Compound; Symmetry; Case; Functional; Result
GaBa₅(110) surface; #123; thickness t = 8.8 Å; LDA; density of states N(E) averaged over approximately E_F ± 0.2 eV 1.091 states/eV per atom
BaFeSi3; -; (100) film, about 8 Å thick (on the ordered crystal's own axes); LDA; "density of states N(E) averaged over approximately E_F ± 0.2 eV 0.899 states/eV per atom; spin polarisation near the Fermi level -26.37 %; maximum atom-resolved spin moment 1.759 μ_B"